Compound, Symmetry, Case, Theory, Result
ScInCs₂S₄, P3̄m1, -, r2SCAN meta-GGA, effective mass of electrons 0.84 m_e
Na2HfWO6, R-3, -, MACE-MPA-0 (machine-learned potential), cell volume per atom 12.5 Å³/atom
arsenic selenide, C2/m, uniaxially strained by -0.5% along [010], r²SCAN+D3(BJ), longest As bond length in the first coordination shell 2.846 Å; average transverse strain 0.200 %
orthorhombic IrV, -, -, HSEsol, calculated VBM–CBM gap 0.00 eV